Calculated properties

1. orthorhombic Mo3Ti2Si4 (space group Pnma, #62): r²SCAN energy of formation -0.61 eV per atom
2. AgSn2Se4 (space group Fd-3m): r²SCAN+rVV10 energy of formation -0.34 eV per atom
3. hexagonal RuNb3Hf2 (space group P63/mmc, #194): r²SCAN energy of formation -0.23 eV per atom
4. CsPb2F5 (space group I4/mmm): r²SCAN+rVV10 energy of formation -2.67 eV per atom
5. tetragonal ZnYCa (space group I4mm, #107): r²SCAN energy of formation -0.18 eV per atom
6. monoclinic Pd2NbSe3 (space group P21/m, #11): r²SCAN+rVV10 energy of formation -0.58 eV per atom
7. monoclinic Rb2N2Cl (space group C2/m, #12): r²SCAN+rVV10 energy of formation -1.05 eV per atom
8. hexagonal GaAu2Y (space group P63/mmc, #194): r²SCAN energy of formation -0.74 eV per atom